* Sb substitution for Si at the (103)[010] symmetric tilt GB in C11b-type WSi$_2$, 1 solute atom per 1.00 nm²: RPBE (remark: not checked against measurements) Rice-Wang change in the work of separation per solute atom (negative if embrittling) (solute left where the cleavage finds it) -2.14 eV
* a-In-Zn-O (cation ratio In:Zn = 1:3), Zn atom (bonded to 4 O; 3.37 Å from the defect) at an O vacancy holding one H (charge -1; as H on metal; the missing O was bonded to 1 In and 3 Zn; nearest metals In at 1.4 Å, Zn at 1.8 Å, Zn at 2.1 Å, Zn at 2.7 Å and Zn at 3.3 Å): HSE06 on r2SCAN geometries (remark: such values missed their lab check; a learned potential made the glass; it may ionize in a larger cell; metals trap two of the electrons, and in HSE06 such forms are almost never as stable as charge +1) quadrupole coupling C_Q of ⁶⁷Zn 19.5 MHz